Calculated properties

Q: What does rev-vdW-DF2 give for N2(ads) on Ru(0001) at a preadsorbed hfac coverage of 1.3 nm⁻² (1.59 nm² cell, hfac: hexafluoroacetylacetonate)?
A: The d_min(N–Ru), adsorbate N to surface Ru is 1.98 Å and the intramolecular N–N bond length of the adsorbed species is 1.12 Å.